First-principles data

Crystal & Symmetry & System & Theory & Result \\
\hline
tetragonal Hf8Al & I4/mmm & (001) surface, 8.5 Å film & r²SCAN & mean nearest-neighbour distance 2.961 Å; slab thickness d between the centres of the outermost atoms 6.388 Å; smallest interatomic separation 2.918 Å \\
tetragonal BaGd2PdO5 & P4/mbm & (101) surface, 6.5 Å film & PBEsol & mean nearest-neighbour distance 2.148 Å; slab thickness d between the centres of the outermost atoms 5.590 Å; smallest interatomic separation 1.912 Å \\
LaYAgZn & F-43m & (110) surface, 12.9 Å film & r²SCAN & mean nearest-neighbour distance 3.064 Å; slab thickness d between the centres of the outermost atoms 10.80 Å; smallest interatomic separation 2.997 Å \\
vacancy-ordered double perovskite K2TiCl6 & Fm-3m & (111) surface, 5.6 Å film & HSE06 & mean nearest-neighbour distance 2.544 Å; slab thickness d between the centres of the outermost atoms 2.708 Å; smallest interatomic separation 2.342 Å \\
monoclinic Zr2CoGe & P21/m & (100) surface, 10.1 Å film & r²SCAN & mean nearest-neighbour distance 2.534 Å; slab thickness d between the centres of the outermost atoms 7.701 Å; smallest interatomic separation 2.413 Å \\
tetragonal SrAuAs & I41md & (110) surface, 6.2 Å film & r²SCAN & mean nearest-neighbour distance 2.695 Å; slab thickness d between the centres of the outermost atoms 4.972 Å; smallest interatomic separation 2.451 Å \\
tetragonal Sc4FeAl3 & P4/mmm & (110) surface, 11.3 Å film & PBEsol & mean nearest-neighbour distance 2.786 Å; slab thickness d between the centres of the outermost atoms 9.281 Å; smallest interatomic separation 2.501 Å \\
Mn2Rh3Ge & P-3m1 & (11-20) surface, 8.5 Å film & PBEsol & mean nearest-neighbour distance 2.526 Å; slab thickness d between the centres of the outermost atoms 6.518 Å; smallest interatomic separation 2.470 Å \\
monoclinic Ba2GeO2Te2 & P21/m & (010) surface, 6.4 Å film & PBEsol & mean nearest-neighbour distance 2.217 Å; slab thickness d between the centres of the outermost atoms 5.157 Å; smallest interatomic separation 1.767 Å \\
rhombohedral In4AlN3P2 & R3m & (11-20) surface, 7.3 Å film & r²SCAN & mean nearest-neighbour distance 2.153 Å; slab thickness d between the centres of the outermost atoms 7.031 Å; smallest interatomic separation 1.806 Å \\
TlZnCl3 & C2/m & (001) surface, 19.4 Å film & HSE06 & mean nearest-neighbour distance 2.442 Å; smallest interatomic separation 2.216 Å \\
orthorhombic CaNiGa2 & Cmcm & (110) surface, 11.2 Å film & r²SCAN & mean nearest-neighbour distance 2.509 Å; slab thickness d between the centres of the outermost atoms 9.793 Å; smallest interatomic separation 2.330 Å \\
rhombohedral Cs5CuSb2 & R-3m & (10-10) surface, 9.2 Å film & r²SCAN & mean nearest-neighbour distance 3.275 Å; slab thickness d between the centres of the outermost atoms 11.63 Å; smallest interatomic separation 2.495 Å \\
monoclinic Hg3ZnS4 & Cm & (010) surface, 4.0 Å film & HSE06 & mean nearest-neighbour distance 2.369 Å; slab thickness d between the centres of the outermost atoms 2.713 Å; smallest interatomic separation 2.260 Å \\
Co2Si3 & - & (0001) surface slab, about 9 Å thick, with Al for the outermost Si & PBEsol & mean nearest-neighbour distance 2.288 Å; vertical height h between the lowest and highest atoms 8.085 Å; d_NN between a substituted site and the rest of the film 2.431 Å \\
monoclinic CsAlSe2 & C2/c & (100) surface, 10.6 Å film & HSE06 & mean nearest-neighbour distance 2.675 Å; slab thickness d between the centres of the outermost atoms 9.619 Å; smallest interatomic separation 2.367 Å \\